Calculated properties

compound; symmetry; system; method; remark; result
HfO2 in the polar orthorhombic Pca2₁ phase with Al on 12.5% of the cation sublattice, layered by filling adjacent cation planes ⊥ b in turn, and charge-compensating vacancies on 3.12% of O sites; -; Hf28Al4O62 periodic cell, no epitaxial constraint, relaxed lattice; HSE06; not checked against measurements; mean optical dielectric constant 4.23
La/W co-doped tetragonal ZrO2 (P42/nmc) with 6.25% La and 3.12% W on the cation sites; -; stress-free, Zr29La2WO64 SQS supercell, one configuration; r²SCAN+rVV10; -; "effective coordination number of lanthanum 7.8; mean bond length around La 2.415 Å; effective coordination number of zirconium 6.6; mean bond length around Zr 2.153 Å; effective coordination number of tungsten 4.4; mean bond length around W 1.840 Å"
gas-phase reaction InCl2(NEt2) → InCl2 + NEt2; -; -; r²SCAN-D4//PBE0-D3(BJ); not checked against measurements; bond strength as the dissociation enthalpy at T = 298 K 203.6 kJ/mol
wurtzite AlN with a pair of Sc atoms on Al sites at the 180° domain wall on (21-30); -; IDB* model, kink interval 2½ cells, step mechanism: kink motion, charge: 0, sites: (0.333, 0.667, 0) and (-0.667, 0.667, 0) in nonpolar parent cell coordinates, wall area per defect: 82 Å²; HSE06 on r²SCAN+rVV10 geometries; not checked against measurements; "defect binding energy at the domain wall, where positive values favor binding 0.075 eV; energy difference between the two domains (absolute value) 0.000 eV"
low-density non-crystalline InGaZnO4 (mass density 5.24 g/cm³); -; "metal with a share of the trapped electrons at interstitial H (charge -1; with two electrons trapped on metals)"; LAK ΔSCF on r²SCAN geometries; "not checked against measurements; a learned potential made the glass; without the cell's charged background, about 0.2 eV higher per unit of positive charge; some sites may ionize in a larger cell; some sites aren't minima in HSE06; most sites include a lasting rearrangement of the glass; most sites are probably less stable than at charge +1"; "In 3d XPS binding-energy shift from the element's average in the defect-free film (mean over 35 In-occupied sites) -0.38 eV; In 3d binding energy minus its mean value in the defect-free film (minimum over 35 In sites) -1.24 eV; highest In 3d core-level shift among 35 In sites, relative to the mean In 3d binding energy of the defect-free film 0.38 eV; mean In 3d core-level binding-energy shift over the 20 sites bonded to 3 O (relative to the In mean in the defect-free film) -0.34 eV; mean In 3d core-level binding-energy shift over the 13 sites bonded to 4 O (relative to the In mean in the defect-free film) -0.43 eV"
reaction of adsorbed TiF4 with adsorbed AlI2 to give adsorbed AlFI2 and adsorbed TiF3 on Al-terminated γ-TiAl(110); -; -; harmonic transition-state theory on rev-vdW-DF2; this method missed its lab check on barriers; "log10 of the forward rate coefficient in s⁻¹ per surface site at 200 °C, for unit coverages of the reactants 6.6; log10 of the forward rate coefficient in s⁻¹ per surface site at 300 °C, for unit coverages of the reactants 7.8; log10 of the forward rate coefficient in s⁻¹ per surface site at 400 °C, for unit coverages of the reactants 8.5; log10 of the backward rate constant in site⁻¹ s⁻¹ at 300 °C and unit coverages 12.1"
anatase TiO2 (001) (bulk I41/amd, free-standing slab, 6 cation layers); -; 2×2 in-plane cell, uptake of 6 H2O per face per 57 Å²; one-shot HSE06 on r²SCAN+rVV10 orbitals and geometries; "not checked against measurements; these methods wrongly put other TiO2 phases below rutile"; "total energy minus the energies of bulk rutile (P42/mnm) and isolated H2O at 0 K -171.1 meV per cation; relative energy of the corresponding bulk phase (bulk rutile, P42/mnm, taken as zero) -90.5 meV per cation"
zinc-blende Si0.5Ge0.5; -; Ge monovacancy, an ordered alloy, charge -1, spin 1/2, about Cs symmetry, nucleus: Si with 4 Ge at 2.40 Å, 4.1 Å from the atom with the most spin, mean of 2 alike; PBEsol on HSE06 geometries; "a lower, rearranged state exists; the state is in doubt; the ground state is unsure"; Voronoi spin population of the atom 0.020 electrons
amorphous gallium zinc oxide with an atomic Ga:Zn ratio of 1:5; -; "O atom (bonded to 1 Ga and 3 Zn; to 1 Ga and 2 Zn without the defect; 3.23 Å from the defect) at interstitial H (charge -1; as H on metal; nearest metals Zn at 1.6 Å, Zn at 2.7 Å, Zn at 2.8 Å, Zn at 3.0 Å and Zn at 3.2 Å)"; HSE06 on r²SCAN geometries; "such values missed their lab check; a learned potential made the glass; usually not the lowest form at this charge; includes a lasting rearrangement of the glass; the sign means little, as η is near 1"; C_Q(¹⁷O) -4.04 MHz
gas-phase reaction BiH2(iPr) → BiH + C3H8; -; -; ωB97M-V//PBE0-D3(BJ); "not checked against measurements; spin-orbit coupling is treated only roughly"; "enthalpy of reaction at 298 K -26.9 kJ/mol; Gibbs free energy of reaction at 298 K and 1 bar -65 kJ/mol; Gibbs free energy of reaction at 500 K and 1 bar -91 kJ/mol; Gibbs free energy of reaction at 700 K and 1 bar -116 kJ/mol"
the gas-phase silylation MoCl5 + Si2H6 → Mo(SiH3)Cl4 + SiH3Cl; -; -; PBE0-D3(BJ)//ωB97X-D3(BJ); not checked against measurements; ΔH_rxn at 298 K -50.2 kJ/mol
wurtzite GaN co-doped with Zn (16.7% of cation sites) and Si (16.7% of cation sites); -; (0001) thin film under -2% biaxial strain, one quasirandom Ga32Zn8Si8N48 supercell, monodomain state; PBEsol; the same calculation in r2SCAN+rVV10 missed its lab check; substrate-clamped piezoelectric constant d33,f in the out-of-plane direction 1.20 pm/V
InMe3 adsorbed on hydroxylated wurtzite ZnO(10-10), with 3.0 terminal OH, 3.0 bridging OH and 3.0 H2O per nm²; -; coverage 0.75 × 10¹⁴ cm⁻², molecular state; r²SCAN+rVV10; a bond of the surface opens; "adsorption-induced deformation energy of the surface 0.45 eV; ΔE_def of the adsorbate 0.14 eV; interaction energy between the deformed adsorbate and the deformed surface -1.66 eV; nonlocal vdW term of the adsorption energy -0.37 eV"
HfO2 (hafnia); Pca21; C–F complex (C(O)–F(O)), global-minimum configuration found for each charge state; HSE06; "its two charges lie on unlike sites or axes; not checked against measurements"; "(+1/-1) charge transition level above the VBM at -1.5% hydrostatic volume change 2.928 eV; (+1/-1) charge transition level above the VBM at +1.5% hydrostatic volume change 2.926 eV; CTL (+1/-1) referenced to the valence band edge, -2% in-plane biaxial strain on (001) 2.937 eV; CTL (+1/-1) referenced to the valence band edge, +2% in-plane biaxial strain on (001) 2.939 eV; CTL (+1/-1) referenced to the valence band edge at -1% strain, uniaxial loading along [100] 2.936 eV; CTL (+1/-1) referenced to the valence band edge at +1% strain, uniaxial loading along [100] 2.915 eV"
Zr2Al; I4/mcm; -; r²SCAN+SOC; not checked against measurements; "Fermi surface area (both spin channels included) 23.7 Å⁻²; Fermi velocity averaged over the Fermi surface 3.72 ×10⁵ m/s; density of states at the Fermi level 0.921 states/(eV atom)"
amorphous SiO2 with 4.1 OH per 100 Å² of surface; -; "reaction O-H* + Ru(acac)3 → O-Ru(acac)2* + Hacac (Ru(acac)3 = tris(acetylacetonato)ruthenium) at a full inhibitor layer of acetic acid (bound by AcOH + OH* → C2H3O2* + H2O; 3.4 per nm²), surface cell area 1.45 nm²"; optB88-vdW//r²SCAN+rVV10; "not checked against measurements; an unconfirmed saddle; crowded by its periodic images; one patch of a glass that a learned potential made; the slab has a lower form"; transition-state energy relative to the adsorbed state 2.47 eV